Calculated properties

According to r2SCAN on HSE06 geometries, N on O's site next to Ti on In's site in bixbyite In2O3 (space group Ia-3) (charge +1, spin 1/2, on the In site with 6 O at a mean 2.19 Å, about C1 symmetry, nucleus: In with 5 O at 2.18 to 2.21 Å and 1 N at 2.28 Å, 2.28 Å from the atom with the most spin) (remark: this charge is never the stable one; the isotropic part lacks core polarization) has an isotropic ¹¹⁵In hyperfine coupling a of -126 MHz and an axial ¹¹⁵In hyperfine coupling b (A∥ = a + 2b) of 1.72 MHz.